DFT results

SrMg6Zn4 [P-6m2]; optPBE-vdW; density of states within about 0.4 eV of the Fermi energy 0.382 states/eV per atom
Hf2CrN3 [Immm]; DFT-PBEsol; density of states within about 0.4 eV of the Fermi energy 0.338 states/eV per atom; DOS spin polarization near EF -16.28 %; maximum spin magnetic moment on a single atom 2.152 μB
delta′-niobium(III) nitride, point defect Ga_Nb, 1-in-24 replacement; DFT-r2SCAN; density of states within about 0.4 eV of the Fermi energy 0.238 states/eV per atom
Y2TeSe [P63/mmc]; DFT-PBEsol; density of states within about 0.4 eV of the Fermi energy 0.350 states/eV per atom